1. RbBiTi₂O₆ (P4/mmm): r2SCAN+rVV10 energy relative to competing phases 66 meV per atom
2. K₄OBr₂ (I4/mmm): r2SCAN+rVV10 energy relative to competing phases 2 meV per atom
3. SrMg₅SbAs₃ (P3m1): r2SCAN+rVV10 energy relative to competing phases 43 meV per atom, cohesive energy 3.17 eV per atom
4. LiSbTeO₆ (R3): r²SCAN energy relative to competing phases 17 meV per atom, cohesive energy 4.03 eV per atom
5. CsAgICl (Cmc2₁): r2SCAN+rVV10 energy relative to competing phases 44 meV per atom
6. PdPtGe₂Se₂ (P2₁): r2SCAN+rVV10 energy relative to competing phases 26 meV per atom, cohesive energy 4.53 eV per atom
7. TeCl₃F₃ (R3m): r2SCAN+D4 energy relative to competing phases 18 meV per atom
8. NaSc(SO₄)₂ (R3): r2SCAN+rVV10 energy relative to competing phases 40 meV per atom